First-principles data

According to PBEsol ΔSCF on r2SCAN+rVV10 geometries, a surface O atom (bonded to Pt, and to C of the adsorbate; 0.9 Å above the adsorbate-free surface's top heavy atom) beside reacted pyridine (split into C5H4N (on O and Pt) and H (on Pt)) on (111) surface of platinum with 25% of its fcc hollows occupied by oxygen in a 2×2 superstructure (areal coverage of 0.94 per square nanometer) (remark: its lab check passed, but had no case like this; other products may be lower) has an O 1s core-level binding energy relative to EF (calibrated against one experimental peak) of 530.67 eV.
At the r2SCAN ΔSCF on r2SCAN+rVV10 geometries level, an O atom (in CO; bonded to C; O-C 1.15 Å) of reacted Cr(CO)6 (split into C4CrO4 (on Rh) and 2 × CO (on Rh)) on pristine rhodium (111) substrate (areal coverage of 1.01 per square nanometer) (remark: its lab check passed, but had no case like this; other products may be lower) shows an O 1s core-level binding energy relative to EF (calibrated against one experimental peak) of 532.01 eV.
According to r2SCAN ΔSCF on r2SCAN+rVV10 geometries, an O atom (in a molecule with no bond to the surface; bonded to H and S; donating an H bond to O) of intact adsorbed MeSO3H on α-cristobalite SiO2(101) slab terminated by 2.4 Me3SiO and 2.4 OH groups per nm² of surface (areal coverage of 0.61 per square nanometer) (remark: its lab check passed, but had no case like this; one of several forms of this termination) has an O 1s core ionization energy (relative to the vacuum level of the surface with no adsorbate, calibrated using one experimental peak) of 538.50 eV, a XPS chemical shift of O 1s from the substrate component of 1.23 eV, an O 1s BE shift from the substrate line (initial-state part only) of 1.15 eV and a screening component of the substrate-referenced oxygen 1s binding-energy shift of 0.08 eV.
According to PBEsol ΔSCF on r2SCAN+rVV10 geometries, an O atom (bonded to C, and to Si of the surface; accepting an H bond from O) of intact adsorbed hexafluoroacetylacetone (enol) on bare β-Si3N4(0001) (coverage 0.67 per nm²) (remark: its lab check passed, but had no case like this; the surface is metastable, as it has a lower form; at best metastable, as a reacted form is lower) has an O 1s core ionization energy (relative to the vacuum level of the surface with no adsorbate, calibrated using one experimental peak) of 538.22 eV.
According to r2SCAN ΔSCF on r2SCAN+rVV10 geometries, a surface O atom (bonded to H and 3 Al; 0.1 Å below the adsorbate-free surface's top heavy atom) beside the adsorbed product of the step NH3 → NH2* + H* (NH3 dissociates at a bond to H) on bare α-Al2O3 (0001) substrate (areal coverage of 0.73 per square nanometer) (remark: the product may have lower forms) has an O 1s core ionization energy (relative to the vacuum level of the surface with no adsorbate, calibrated using one experimental peak) of 537.76 eV, a XPS chemical shift of O 1s from the substrate component of 2.42 eV, an O 1s BE shift from the substrate line (initial-state part only) of 1.63 eV and a screening component of the substrate-referenced oxygen 1s binding-energy shift of 0.79 eV.
At the PBEsol ΔSCF on r2SCAN geometries level, an O atom (bonded to 1 Ti at 1.92 Å, 1 Mo at 2.01 Å and 1 Hf at 2.05 Å; bonded to the added Ti; 1.9 Å into the monoclinic HfO2(010) from the electrode's outer plane) at Ti on Hf's site (3.2 Å into the monoclinic HfO2(010) from the electrode's outer plane) in a stack of Mo(110)/m-HfO2(010)/Mo(110) stack with 5.6 extra O atoms per nm² (remark: atoms' shifts narrowly missed their lab check; one small model of the interface; the oxide's binding energies are probably too high) shows a Fermi-level-referenced O 1s binding energy (calibrated with one measured line) of 530.26 eV.
According to PBEsol ΔSCF on r2SCAN+rVV10 geometries, a surface O atom (bonded to H and 2 La, and to Al of the adsorbate; donating an H bond to O; 0.1 Å above the adsorbate-free surface's top heavy atom) beside the adsorbed product of the step O-AlMe(OiPr)* + H2O → O-Al(OH)(OiPr)* + CH4 (earlier: AlMe2(OiPr) monomer binds at O-H and loses Me as CH4) on hydroxylated h-La2O3(0001) with 10.0 OH nm⁻² (areal coverage of 0.83 per square nanometer) (remark: its lab check passed, but had no case like this; one of several forms of this termination; the surface is metastable, as it has a lower form; the product may have lower forms; a little less sure, as it converged slowly) has an O 1s core ionization energy (relative to the vacuum level of the surface with no adsorbate, calibrated using one experimental peak) of 535.28 eV.
At the PBEsol ΔSCF on r2SCAN+rVV10 geometries level, an O atom (bonded to C) of intact adsorbed CO on bare monoclinic HfO2(-111) (coverage 0.76 per nm²) (remark: its lab check passed, but had no case like this; less sure, as electrons probably drifted into a level that the hole pulls down) shows an O 1s core ionization energy (relative to the vacuum level of the surface with no adsorbate, calibrated using one experimental peak) of 540.61 eV and a XPS chemical shift of O 1s from the substrate component of 4.96 eV.